DFT results

According to HSE06 on r2SCAN geometries, an O atom (bonded to 3 Ga at 1.84 to 1.94 Å) (the 2nd highest in coupling of 3 such) in glassy Ga2O3 (defect-free, quenched sample 5) (remark: such values missed their lab check; a learned potential made the glass) has a NQCC C_Q for ¹⁷O of 4.34 MHz.
According to HSE06, the V_P–Si_In complex in indium(III) phosphide (charge +1, spin 1/2, about Cs symmetry, nucleus: P with 4 In at 2.54 to 2.59 Å, 6.62 Å from the atom with the most spin, mean of 2 alike) (remark: the isotropic part lacks core polarization) has a weakest principal phosphorus-31 hyperfine coupling of 42.0 MHz, a ³¹P A-tensor principal component of second-largest magnitude of 42.6 MHz and a ³¹P principal hyperfine coupling constant (largest in magnitude) of 58.6 MHz.
At the r2SCAN + Kubo-Greenwood on PBEsol geometries level, V randomly substituted for Ti in titanium disilicide (space group Fddd) (2.9 per 100 lattice sites, or 9% of the Ti sites, atoms at rest, averaged over directions) (remark: the extrapolation to zero broadening is over 20% unsure) shows a residual (zero-temperature) resistivity of 8.3 micro-ohm cm and a residual electrical resistivity normalized by defect concentration of 2.9 μΩ cm per % of sites.
According to transition-state theory with Eckart tunneling on r2SCAN-D4//ωB97X-D3(BJ), the gas-phase abstraction Ti(CH3)Cl3 + Cl → Ti(CH2)Cl3 + HCl (remark: not checked against measurements) has a decadic logarithm of the reaction rate constant in cm³ per molecule per second at 100 °C in the high-pressure limit of -9.4, a decadic logarithm of the reaction rate constant in cm³ per molecule per second at 200 °C in the high-pressure limit of -9.4, a decadic logarithm of the reaction rate constant in cm³ per molecule per second at 300 °C in the high-pressure limit of -9.4 and a decadic logarithm of the reaction rate constant in cm³ per molecule per second at 400 °C in the high-pressure limit of -9.5.
At the DD-PBE0 on HSE06 geometries level, B on Al's site next to Ga on Al's site in wurtzite AlN (space group P63mc) (charge +1, spin 1/2, about C1 symmetry, nucleus: Al with 4 N at 1.87 to 1.90 Å, 1.9 Å from the atom with the most spin) (remark: the isotropic part lacks core polarization) shows an isotropic component of the aluminum-27 hyperfine interaction of -24.4 MHz and a ²⁷Al dipolar hyperfine coupling b (A_∥ = a_iso + 2b) of 1.39 MHz.
According to rev-vdW-DF2, the reaction AlH3(N(CH3)3)* → AlH3* + N(CH3)3* on Al-terminated RuAl(100) precovered with 14.9 Al per nm² (1.07 nm² cell) (remark: the layer is metastable) has an Al-N bond length in the transition state (breaking bond) of 3.77 Å, a modulus of the imaginary harmonic frequency of the transition structure on a rigid slab of 33 cm^-1, a net adsorbate charge at the transition state from Bader analysis of -0.31 e and a ΔE_ZPE‡ for the forward reaction of -0.07 eV.
At the r2SCAN level, vanadium mononitride (space group Fm-3m) (in tension along [110], other stresses relaxed) (remark: in r2SCAN the structure is unstable, or nearly so, even before it's strained) shows an energy relative to the unstrained structure at 15% tensile strain of 138.3 meV per atom, an energy relative to the unstrained structure at 17.5% tensile strain of 180.9 meV per atom, an energy relative to the unstrained structure at 20% tensile strain of 229.4 meV per atom, an energy relative to the unstrained structure at 22.5% tensile strain of 282.9 meV per atom, an energy relative to the unstrained structure at 25% tensile strain of 340.4 meV per atom and an energy relative to the unstrained structure at 27.5% tensile strain of 401.1 meV per atom.
According to r2SCAN+rVV10, a single cobalt adatom on Al(111) whose surface layer is a quarter Ag (remark: this method missed its lab check on metal adatoms; a lower site may have been missed; the adatom is metastable, as it's lower once it enters or rearranges the surface; functionals disagree on its spin; the added element's arrangement is assumed) has an adatom adsorption energy E_ads (gas-phase atom as zero, negative if bound) of -3.069 eV.